Computed values

Formula & Symmetry & Method & Remark & DOS near E$_{F}$ (about ±0.4 eV) [states/eV per atom] \\
\hline
Cd$_{3}$Sn$_{5}$Se$_{8}$ & Fmm2 & DFT (PBE) & doubtful & 0.207 \\